| Compound | Symmetry | Case | Method | Remark | Result |
|---|---|---|---|---|---|
| elementary step HfF* → Hf* + F* on Hf/N-terminated HfN(100) | - | - | r2SCAN+rVV10//rev-vdW-DF2 | this method puts whole depositions too far uphill | energy of reaction with all species adsorbed separately 0.53 eV |
| a single Al adatom on Ir(111) under 3% of biaxial tension | - | - | PBEsol | not checked against measurements | lowest hopping diffusion barrier 0.334 eV |
| bare (-111) surface of monoclinic HfO2 | - | reaction InMe2* → InMe* + Me* (further dissociation; following InMe3 → InMe2* + Me*; the grafted In is bonded to two O of the surface), 1.31 nm² cell | rev-vdW-DF2//r2SCAN+rVV10 | not checked against measurements | ΔE_rxn 1.12 eV |
| CH3 on the Si-terminated (111) facet of TiSi2 (C54 structure) after preadsorption of 3.7 N(CH3)2 per nm² | - | 1.36 nm² cell | r2SCAN+rVV10//rev-vdW-DF2 | the same calculation in rev-vdW-DF2 missed its lab check on clean surfaces | adsorption energy, with more negative values meaning stronger binding -1.83 eV; adsorption energy penalty vs. the clean surface (positive = weaker binding) 0.26 eV |
| amorphous In-Ga-Zn oxide (In:Ga:Zn = 2:1:3) | - | In atom (bonded to 5 O and 1 H; to 6 O without the defect; 2.27 Å from the defect) at an O vacancy holding one H (charge -1; as H on metal; the missing O was bonded to 3 In and 1 Zn; nearest metals In at 2.0 Å, Zn at 2.4 Å, In at 2.4 Å, In at 2.5 Å and Zn at 2.9 Å) | r2SCAN | not checked against measurements; a learned potential made the glass; metals trap two of the electrons, and in HSE06 such forms are almost never as stable as charge +1; includes a lasting rearrangement of the glass; without the cell's charged background, about 0.2 eV higher per unit of positive charge; with the core hole its sign may differ | ΔE_B(In 1s, initial state) with respect to the pristine-film In average -0.06 eV; initial-state In 1s core-level binding energy shift relative to the same atom in the defect-free structure 0.35 eV |
| a-InZnO (In:Zn = 5:1) | - | O atom (bonded to 3 In; 2.61 Å from the defect) at two interstitial H from a split H2 (charge 0; as one H on metal and a hydroxyl; the metals nearest to either H are In at 1.8 Å, Zn at 2.3 Å, In at 2.6 Å, In at 2.8 Å and In at 3.2 Å) | LAK on r2SCAN geometries | such values missed their lab check; a learned potential made the glass | ¹⁷O NMR quadrupolar coupling parameter C_Q 4.19 MHz |
| hexagonal TaSi2 | P6222 | Ga incorporated on the Si sublattice | r2SCAN | not checked against measurements | defect formation energy of dissolved Ga, chemical potentials fixed by bulk Ga and bulk Si 0.30 eV |
| polar orthorhombic (Pca21) HfO2 with N on 3.12% of the anion sites and compensating vacancies on 1.56% of the O sites | - | clamped to the polar phase's (111) plane at 0% biaxial strain, in its own lowest orientation, Hf32O61N2 cell | r2SCAN | not checked against measurements | shortest cell edge in the pseudocubic setting 5.032 Å; middle pseudocubic lattice parameter 5.075 Å; longest edge of the pseudocubic cell 5.253 Å |
| gaseous AlMe2(PH3) | - | name: dimethyl(phosphine)aluminium | ωB97M-V//ωB97X-D3(BJ) | - | Al 3p component of the MO hosting the attached electron after dissociation of the anion 34 %; Al 3s component of the MO hosting the attached electron after dissociation of the anion 33 %; C 2p component of the MO hosting the attached electron after dissociation of the anion 10 %; H 1s component of the MO hosting the attached electron after dissociation of the anion 6 %; C 2s component of the MO hosting the attached electron after dissociation of the anion 4 %; contribution from outside the free atoms' occupied shells to the added electron's orbital in the fragmented anion 10 % |
| Al2O3 on a 4H-SiC(0001) substrate | - | O atom (bonded to 1 Si at 1.72 Å and 2 Al at 1.87 to 1.96 Å; 2.3 Å from the defect's centre; 0.9 Å into the amorphous Al2O3 from the interface at the Si face (0001) of 4H-SiC) at an O vacancy (charge 0; 2.9 Å into the amorphous Al2O3 from the interface at the Si face (0001) of 4H-SiC) in a stack | r2SCAN ΔSCF on HSE06 geometries | atoms' shifts narrowly missed their lab check; one small model of the interface | O 1s XPS peak shift toward higher binding energy from the average position inside the amorphous Al2O3 before the defect is introduced -0.06 eV |
| bare monoclinic ZrO2(-111) | - | C atom (bonded to 3 H and N; C-N 1.46 Å) of intact adsorbed Sn(NMe2)4, coverage 0.75 per nm² | r2SCAN ΔSCF on r2SCAN+rVV10 geometries | not checked against measurements | XPS chemical shift of C 1s relative to carbon bonded to 3 H and N in gaseous tetrakis(dimethylamino)tin -0.28 eV; initial-state contribution to the C 1s core-level shift relative to C bonded to 3 H and N in gas-phase Sn(NMe2)4 1.16 eV; screening contribution to the C 1s binding-energy shift relative to C bonded to 3 H and N in tetrakis(dimethylamido)tin vapour -1.44 eV |
| amorphous InGaZnO4 | - | Zn atom (with a share of the trapped electrons; neighbours O at 1.99, 2.00 and 2.02 Å; nearest metal Ga at 2.44 Å; 1.86 Å from the defect) at an O vacancy with one H 3.4 Å away (charge -1; as H on metal; the missing O was bonded to 3 In and 1 Ga; the metals nearest to the vacant site are Ga at 1.5 Å, Zn at 1.9 Å, Ga at 2.2 Å, Zn at 3.2 Å and Ga at 3.3 Å) | HSE06 ΔSCF on r2SCAN geometries | not checked against measurements; a learned potential made the glass; metals trap two of the electrons, and in HSE06 such forms are almost never as stable as charge +1; without the cell's charged background, about 0.2 eV higher per unit of positive charge | Zn 2p binding energy relative to the average for zinc in the defect-free film -0.47 eV |
| SiH3 adsorbed on a MnP-type RhSi(011) slab (axes b < a < c), Si-terminated and precovered with 20.2 Rh per nm² | - | 1.58 nm² cell | optB88-vdW//rev-vdW-DF2 | the same calculation in rev-vdW-DF2 missed its lab check on clean surfaces | reaction energy of formation from gaseous SiH4 and gaseous H2 -2.41 eV |
| 4H-SiC | - | Be incorporated on the Si sublattice neighboring P incorporated on the Si sublattice, 4H polytype, charge 0, spin 1/2, on the hexagonal site of Si and the quasi-cubic site of Si, about C1 symmetry, nucleus: Si with 4 C at 1.86 to 1.90 Å, 1.86 Å from the atom with the most spin, the 3rd highest in isotropic coupling's size of 3 such | HSE06 | - | Voronoi spin population of the atom 0.003 electrons; s contribution to the site's PAW-sphere spin magnetisation -0.003 electrons; net p-electron spin within the atom's projector augmented-wave sphere -0.007 electrons; N_d↑ − N_d↓ in the atom's PAW sphere 0.008 electrons |
| reaction Cu(cod)* → Cu* + cod* on Al/Cu-terminated θ-CuAl2(101) | - | cod: 1,5-cyclooctadiene | harmonic transition-state theory on r2SCAN+rVV10//rev-vdW-DF2 | the same calculation in rev-vdW-DF2 missed its lab check on barriers; the saddle has no imaginary mode on a rigid slab; an earlier saddle may be higher | log10 of the forward rate constant in s⁻¹ at 200 °C 10.9; log10 of the forward rate constant in s⁻¹ at 300 °C 11.2; log10 of the forward rate constant in s⁻¹ at 400 °C 11.4; log10 of the backward rate constant in site⁻¹ s⁻¹ at 300 °C and unit coverages 11.9 |
| gaseous Ru(NH2)(hfac)(CO)2 | - | name: amidodicarbonyl(hexafluoroacetylacetonato)ruthenium | PBE0-D3(BJ)//ωB97X-D3(BJ) | not checked against measurements | IP_vert 8.50 eV; first adiabatic ionization energy 7.89 eV; vertical EA 1.44 eV; electron affinity E(optimized neutral) − E(optimized anion) 2.00 eV; anion VDE 3.28 eV |